First-principles data

crystal, system, method, remark, bond dissociation enthalpy at 298 K [kJ/mol]
gas-phase reaction Ru(MeCp)2 → Ru(MeCp) + MeCp, -, r2SCAN-D4//PBE0-D3(BJ), not checked against measurements, 562.0
gas-phase reaction Cu(hfac)2(PMe3) → Cu(hfac)2 + PMe3, hfac: hexafluoroacetylacetonato, ωB97M(2)//PBE0-D3(BJ), this method missed its lab check, 91.8
gas-phase reaction MoCl3(OiPr)2 → MoCl2(OiPr)2 + Cl, -, ωB97M(2)//PBE0-D3(BJ), -, 282.1
gas-phase reaction TiH(NMe2)3 → TiH(NMe2)2 + NMe2, -, CCSD(T)//PBE0-D3(BJ), not checked against measurements, 365.4